SnZnSi2O6 (space group R3), on the lattice of SnZnGe2O6 by r²SCAN+rVV10 -> median photon energy of the optical transitions 8.431 eV
MgBi<sub>2</sub>O<sub>6</sub> (space group C2/m) by MVS -> median photon energy of the optical transitions 5.703 eV
InScGe2O7 (space group C2/m) by BEEF-vdW -> median photon energy of the optical transitions 8.127 eV
ScAl6GaN8 (space group P3m1), +3.6% uniaxial strain along [0001], other dimensions held by DFT (r2SCAN) -> median photon energy of the optical transitions 8.419 eV, energy difference ΔE with respect to the unstrained lattice 15.51 meV atom⁻¹, longitudinal stress in uniaxial tension (+) or compression (−) 12.70 GPa
PtTl<sub>2</sub>F<sub>6</sub> (space group P-3m1), uniaxially strained by +3% along [1-100] by DFT (r2SCAN) -> median photon energy of the optical transitions 7.170 eV, energy difference ΔE with respect to the unstrained lattice 1.151 meV atom⁻¹, longitudinal stress in uniaxial tension (+) or compression (−) 0.933 GPa
BaSrAgBi (space group F-43m) by DFT (r2SCAN) -> median photon energy of the optical transitions 0.983 eV
CaBi<sub>2</sub>HfO<sub>6</sub> (space group P-6m2) by DFT-PBEsol -> median photon energy of the optical transitions 5.276 eV
selenium (space group P-1), at 1 GPa by TM -> median photon energy of the optical transitions 3.139 eV
LuAlTa<sub>2</sub>O<sub>8</sub> (space group P2) by DFT-PBEsol -> median photon energy of the optical transitions 8.213 eV
ZnCdSbN<sub>3</sub> (space group Cm) by DFT (r2SCAN) -> median photon energy of the optical transitions 4.486 eV
Hg<sub>2</sub>ZnSeTe<sub>2</sub> (space group P3m1), at 2 GPa by TASK -> median photon energy of the optical transitions 3.844 eV
Pb<sub>5</sub>SiO<sub>8</sub> (space group P-1) by rev-vdW-DF2 -> median photon energy of the optical transitions 4.825 eV
delafossite silver aluminate (space group R-3m), uniaxially strained by +1.5% along [11-20] by HSE06+BSE -> median photon energy of the optical transitions 5.312 eV
RbLiGeF<sub>6</sub> (space group P312) by WC -> median photon energy of the optical transitions 15.27 eV
NaCdF<sub>3</sub> (space group Pm-3m) by DFT (r2SCAN) -> median photon energy of the optical transitions 12.14 eV
YSc3O6 (space group R-3) by DFT (LDA) -> median photon energy of the optical transitions 7.733 eV